Simulation summary

## trigonal Hf1 Mo1 N2 (No. 164)
r2SCAN+rVV10 results
mean Fermi velocity: 3.781 10⁵ m/s

## rocksalt niobium monocarbide, -1.6% (001) biaxial strain
DFT (PBE) results
density of states within about 0.2 eV of the Fermi level: 0.349 states/eV per atom
mean Fermi velocity: 8.363 10⁵ m/s

## tetragonal C2 Ta1 Zr1 (No. 123), -1.6% (001) biaxial strain
DFT (PBE) results
lattice constant a: 3.193 Å
lattice constant c: 4.592 Å
density: 10.51 g/cm³
mean distance to the nearest neighbour: 2.258 Å
shortest distance from Ta to its first shell of neighbours: 2.258 Å
longest distance from Ta to its first shell of neighbours: 2.296 Å

## monoclinic Cs2 F2 Ga1 H4 Li1 (No. 12), +2% uniaxial deformation along [001], cell otherwise fixed
DFT (PBEsol) results
theoretical band gap: 2.31 eV

## AgSbTe2 (R-3m)
r2SCAN+rVV10 results
remark: doubtful: it includes the strain energy of another functional's geometry
energy relative to the P4/mmm structure: -57.66 meV/atom

## alpha-Ga2O3 (R-3c), +1% biaxial strain in the (0001) plane
DFT (PBE) results
theoretical band gap: 2.18 eV
experiment: unstrained Ga2O3 (α, corundum, R-3c): band gap 5.1 eV

## monoclinic Ni1 Pd1 Si2 (No. 11), -0.5% (001) biaxial strain
DFT (PBEsol) results
lattice constant a: 5.295 Å
lattice constant b: 3.399 Å
lattice constant c: 5.860 Å
density: 6.968 g/cm³
mean distance to the nearest neighbour: 2.326 Å
shortest distance from Pd to its first shell of neighbours: 2.429 Å

## tetragonal O2 Sc2 Se1 (No. 139), at p = 3 GPa
CHGNet 0.3.0 (machine-learned potential) results
volume: 14.4 Å³ per atom